Task: estimate the DFT (PBE) result for ZrVCSn (Pmm2, no. 25).
Answer: wavenumber of the lowest-lying optical phonon at the Brillouin zone centre (negative if imaginary) -51.55 1/cm

Q: What does HSE06@PBE give for SnCdO2 (P4mm, no. 99)?
A: The calculated E_g^dir is 1.430 eV.

Task: estimate the GFN1-xTB (tight binding) result for Sn3Si5 (Cmm2, no. 35) (ε = +2% along [100], all other strain components zero).
Answer: strain energy per atom 4.773 meV atom⁻¹ and uniaxial stress (tension positive) 3.105 GPa

Q: What does CHGNet 0.3.0 (machine-learned potential) give for CuSn4 (Ccce, no. 68)?
A: The cell volume per atom is 24.8 Å³/atom.

Task: estimate the SevenNet-l3i5 (machine-learned potential) result for PtAuIn2Ge2 (R-3m, no. 166).
Answer: cell volume per atom 22.2 Å³/atom

Q: What does PET-OMat-S (machine-learned potential) give for ZnNb2Se6 (P42/mnm, no. 136) (remark: without LO-TO splitting)?
A: The highest-frequency Γ mode without LO–TO splitting is 255 1/cm.

Q: What does DFT (r2SCAN) give for K2TaBiO6 (P4/mmm, no. 123) (in the unit cell of K2TaNbO6)?
A: The mean NN distance is 2.145 angstrom and the avg. NN distance at the Bi site (6 neighbors) is 2.023 angstrom.

Q: What does DFT (PBEsol) give for Pt3Pd3GeSi2 (Amm2, no. 38) (+1.2% (001) biaxial strain)?
A: The cell volume per atom is 14.5 Å³/atom.

Experiment gives InN (P63mc) a band gap of 0.69 eV.
Task: estimate the hybrid DFT (HSE06) result for wurtzite InN (P63mc).
Answer: calculated E_g^dir 0.536 eV

In the lab, Fe (Im-3m) shows a longitudinal speed of sound of 5957 m/s, or 5.957 km/s (293 K, soft iron), a transverse speed of sound of 3220 m/s and a Debye temperature of 467 K (bulk Fe, approximate value). In the lab, Fe (α) shows a Poisson's ratio of 0.29 (298 K, isotropic solid).
Q: What does DFT (LDA) give for Fe (Fm-3m, no. 225) (remark: doubtful)?
A: The elastic constant C44 is 283.5 GPa, the ν_H is 0.254, the longitudinal sound velocity v_l (polycrystalline) is 8.054 km s⁻¹, the transverse acoustic velocity v_T in polycrystalline form is 4.626 km s⁻¹ and the elastic-constant Debye temperature T_D is 718.3 K.

Task: estimate the PET-MAD-S 1.6 (machine-learned potential) result for InGaSeTe (Fmmm).
Answer: wavenumber of the lowest-lying optical phonon at the Brillouin zone centre (negative if imaginary) -34.05 1/cm

Task: estimate the DFT (PBEsol) result for PtPd2NiSi4 (Pm) (+1.5% biaxial strain in the (001) plane).
Answer: density of states within about 0.2 eV of the Fermi energy 0.275 states/eV per atom, strain energy per atom 4.791 meV atom⁻¹ and mean in-plane stress σ_∥ (positive = tensile) 3.665 GPa

Q: What does PET-MAD-S 1.6 (machine-learned potential) give for AlCu (P-6m2, no. 187) (-1% [1-100] uniaxial strain) (remark: without LO-TO splitting)?
A: The highest-frequency Γ mode without LO–TO splitting is 314 1/cm.

Q: What does DFT (PBEsol) give for berthierite (FeSb2S4) (ε = -2.4% along [100], all other strain components zero) (remark: doubtful)?
A: The strain energy per atom is 3.337 meV atom⁻¹ and the uniaxial stress (tension positive) is -2.448 GPa.

Q: What does r2SCAN+rVV10 give for ZrSnO4 (Cmmm, no. 65) (-3% (010) biaxial strain)?
A: The calculated band-gap energy is 3.23 eV.

Experiment gives GaP0.5As0.5 (alloy, F-43m) a smallest direct gap of 2.04 eV (polycrystal, 1e+17 carriers per cm³, 300 K, electroreflectance).
Task: estimate the PBE0@PBE result for Ga2PAs (F-43m, no. 216).
Answer: calculated E_g^dir 2.549 eV

Task: estimate the DFT (PBE) result for MgHg3S2Se2 (P3m1, no. 156).
Answer: density 6.305 g/cm³, mean NN distance 2.601 angstrom, cell parameter a 4.293 angstrom, c 13.99 angstrom and avg. NN distance at the Hg site (4 neighbors) 2.637 angstrom

Task: estimate the PBE0@PBE result for Cd4SSe2Te (Pmm2, no. 25).
Answer: calculated band-gap energy 2.03 eV

Q: What does PET-OMat-S (machine-learned potential) give for In2CS (R3m, no. 160) (+2% (0001) biaxial strain)?
A: The cell volume per atom is 22.1 Å³/atom.

Task: estimate the DFT (r2SCAN) result for In2GaAl3P6 (P-4m2, no. 115) (-3% biaxial strain in (110), no Poisson relaxation).
Answer: calculated E_g^dir 1.789 eV

Task: estimate the DFT (PBE) result for Hf4TiCN4 (R3m, no. 160).
Answer: density of states within about 0.2 eV of the Fermi energy 0.302 states/eV per atom

Task: estimate the DFT (LDA) result for ScInN2 (R-3m, no. 166) (remark: doubtful: it includes the strain energy of another functional's geometry).
Answer: ΔE_f -1.12 eV per atom

Q: What does DFT (PBEsol) give for Co3Ni5B4 (Amm2, no. 38) (-2% (001) biaxial strain)?
A: The density of states within about 0.4 eV of the Fermi energy is 0.893 states/eV per atom, the spin polarization around the Fermi energy is -17.22 % and the max. atomic spin moment m_s is 0.644 μ_B.

Q: What does RPBE give for Pb2ScVO6 (Amm2, no. 38)?
A: The cell volume per atom is 14.8 Å³/atom.